Computed values

crystal	symmetry	theory	result	measured
Bi2Fe4O9	R-3c	r²SCAN	density 7.13 g/cm³; cohesive energy 4.75 eV/atom	Bi2Fe4O9 (Pbam): density 6530 kg/m³
CoSnGe	Pmc21	r²SCAN	density 7.72 g/cm³; energy above competing phases 73 meV/atom; cohesive energy 3.95 eV/atom; states at Fermi level 0.22 per eV per atom	-
rhombohedral TiMnCo4Ge2	R-3m, no. 166	r²SCAN	density 8.46 g/cm³; energy above competing phases 9 meV/atom; cohesive energy 4.71 eV/atom; states at Fermi level 0.24 per eV per atom	-
monoclinic Al2TaO5	P2_1/c, no. 14	r²SCAN	density 6.61 g/cm³; energy above competing phases 195 meV/atom; cohesive energy 6.64 eV/atom	-
triclinic Ag2Zn2SiO5	P1, no. 1	r²SCAN	density 5.47 g/cm³; energy above competing phases 63 meV/atom; cohesive energy 4.32 eV/atom	-
triclinic Bi2SO5	P1, no. 1	r2SCAN+rVV10	density 7.63 g/cm³; energy above competing phases 26 meV/atom; cohesive energy 4.26 eV/atom	-
trigonal PdIn2SiSe6	P3_1, no. 144	r²SCAN	density 5.08 g/cm³; energy above competing phases 48 meV/atom; cohesive energy 3.41 eV/atom	-
orthorhombic CdVO3	Imma, no. 74	r2SCAN+U	density 5.26 g/cm³	-